| compound | system | functional | remark | activation barrier for moving 10 Å from the ground-state site [eV] |
|---|---|---|---|---|
| Ag_i in amorphous GeSe2 | charge state +1, averaged over cells | HSE06 on r2SCAN geometries | not checked against measurements; a learned potential made the glass; the guest binds to a flaw of the glass in some cells | 0.65 |
| an extra Ag atom in amorphous HfSiO4 | charge +1, mean over cells | DD-PBE0 on r2SCAN geometries | not checked against measurements; a learned potential made the glass | 1.41 |
| Mg_i in amorphous Zn2SiO4 | charge state +2, averaged over cells | HSE06 on r2SCAN geometries | not checked against measurements; a learned potential made the glass | 2.04 |
| an extra W atom in amorphous SiO2 | charge 0, mean over cells | HSE06 on r2SCAN geometries | not checked against measurements; a learned potential made the glass; an electronic state is unsure; a lower path may be missing | 3.01 |
| extra Ag atom in hydrogenated amorphous silicon carbide (SiC:H) with 42% H | charge state 0, averaged over cells | DD-PBE0 on r2SCAN geometries | not checked against measurements; the glass is a bond-switching model; charge or spin leaves the guest in some cells | 1.21 |
| Bi_i in amorphous La2O3 | charge state +1, averaged over cells | r2SCAN+rVV10 on r2SCAN geometries | not checked against measurements; a learned potential made the glass; a lower path may be missing; a saddle is unconfirmed; the glass settles at the lowest site, which raises the barrier | 6.70 |
| Ta_i in amorphous SiO2 | charge state 0, averaged over cells | DD-PBE0 on r2SCAN geometries | not checked against measurements; a learned potential made the glass; a lower path may be missing | 3.94 |
| atomic Ag incorporated interstitially in silicon-rich a-SiN:H ([H] = 13 at.%) | charge state +1, averaged over cells | r²SCAN | not checked against measurements; the glass is a bond-switching model; a lower path may be missing | 1.94 |
| Ca_i in amorphous Al3O3N | charge state +2, averaged over cells | HSE06 on r2SCAN geometries | not checked against measurements; a learned potential made the glass; the glass settles at the lowest site, which raises the barrier | 2.98 |
| an extra Ga atom in amorphous SiOₓ with x = 1.75 | charge +1, mean over cells | r2SCAN+rVV10 on r2SCAN geometries | not checked against measurements; the glass is a bond-switching model | 0.61 |
| Mo_i in amorphous Al2SiO5 | charge state 0, averaged over cells | HSE06 on r2SCAN geometries | not checked against measurements; a learned potential made the glass; an electronic state is unsure; may be too low, as a lower state was found; a lower path may be missing | 2.19 |
| Rh_i in amorphous Ge2As3Se5 | charge state +1, averaged over cells | r2SCAN+rVV10 on r2SCAN geometries | not checked against measurements; a learned potential made the glass; the guest binds to a flaw of the glass in some cells; may be too low, as a lower state was found; a lower path may be missing | 1.73 |